Calculated properties

Sn2Si3 (Imm2), at 3 GPa by GGA-PBEsol (remark: without LO-TO splitting) → ω_max(Γ) 461 cm^-1
Hf2AlSi2 (Immm) by r2SCAN+SOC → average DOS within approximately ±0.2 eV of the Fermi level 0.379 states/eV per atom
Ba2PdCu (Amm2) by HSE (remark: doubtful: it includes the strain energy of another functional's geometry) → formation energy per atom -0.34 eV/atom
Al5N2As3 (Imm2) by PET-MAD-S 1.6 (machine-learned potential) → lowest zone-center optical phonon frequency (negative if imaginary) 99.69 cm^-1